1. Ga4As3N [#215]: r2SCAN meta-GGA shear modulus 52 GPa, Young's modulus 130 GPa
2. indium telluride (In7Te) [#225]: r2SCAN meta-GGA density 6.91 g/cm³, energy above competing phases 96 meV/atom, states at Fermi level 0.38 per eV per atom